Calculated properties

formula, system, theory, remark, "Zr 3d5/2 BE (vs. E_vac of the adsorbate-free surface, one-point calibration to experiment) [eV]"
hydroxylated m-ZrO2(-111) slab with 4.5 bridge-bonded OH per nm² of surface, "surface Zr atom (bonded to 7 O; 1.6 Å below the adsorbate-free surface's top heavy atom) beside reacted HCOOH (split into CHO2 (on Zr) and H (on O)), adsorbed at a surface density of 0.75 × 10¹⁴ per cm²", PBEsol ΔSCF on r²SCAN+rVV10 geometries, "its lab check passed, but had no case like this; its calibration, in a metal, may not carry over; other products may be lower; less sure for a transition metal in a compound", 185.58